Q: What does SevenNet-0+D3(BJ) (machine-learned potential) give for AgGaSeS (space group Pmm2) (superlattice, 3/3 stacking)?
A: The formation energy from the elements is -0.48 eV/atom.

Q: What does r2SCAN give for Mg₂Zn₂SSe₃ (space group Fmm2) (superlattice, 1/1 stacking)?
A: The mh* (harmonic average over directions) is 0.446 m_0.

Task: estimate the WC result for AgAuSnO₂ (space group C2/c).
Answer: effective mass of electrons 0.45 m_0

Task: estimate the PET-OMat-S (machine-learned potential) result for TaNbMn₂Ni₄ (space group P4/nmm) (superlattice, 2/2 stacking).
Answer: modulus of rigidity (Hill average) 75.70 GPa, E_VRH 188.0 GPa, VRH Poisson's ratio 0.242, polycrystalline longitudinal sound velocity 4.694 km/s, transverse acoustic velocity vT in polycrystalline form 2.739 km/s and Debye temperature from elastic constants 387.4 K

Q: What does PET-OMat-S (machine-learned potential) give for ZrSnSe₂S₂ (space group P-4) (superlattice, 2/2 stacking)?
A: The mean atomic volume is 33.2 Å³ per atom.

Q: What does HSE06 give for InB₂ (space group P6/mmm)?
A: The C33 is 190.6 GPa, the C44 is 15.68 GPa, the VRH Poisson's ratio is 0.315, the polycrystalline longitudinal sound velocity is 5.723 km/s, the transverse acoustic velocity vT in polycrystalline form is 2.976 km/s and the Debye temperature from elastic constants is 439.0 K.

Task: estimate the r2SCAN result for Hf₂Zr₂C₂SeS (space group P3m1) (superlattice, 2/2 stacking).
Answer: density of electronic states g(E) within roughly 0.4 eV on either side of the Fermi level 0.205 states/eV per atom

Q: What does r2SCAN give for Er₂B₃C₂ (space group Cmmm)?
A: The mean atomic volume is 11.7 Å³ per atom.

Q: What does HSE06 give for CoInSn (space group P4/mbm) (1 + 1 superlattice)?
A: The formation energy from the elements is 0.17 eV/atom.

Task: estimate the HSEsol result for Si (space group P4₃2₁2).
Answer: median optical transition energy 3.595 eV

Q: What does HSE06+D3 give for a sheet of VSe2H?
A: The EA is 3.98 eV.

Q: What does r2SCAN give for Li₂WS₃ (space group R-3c)?
A: The mean atomic volume is 15.2 Å³ per atom.